First-principles data

Calculations on Hf2PdNi3Al2 (space group P3m1, no. 156) with DFT-PBEsol yield a density of states within about 0.2 eV of the Fermi level of 0.606 states/eV per atom. Calculations on C6H5FN2 (space group P-1, no. 2) with HSE06+D3(BJ) yield a computed band gap of 4.67 eV.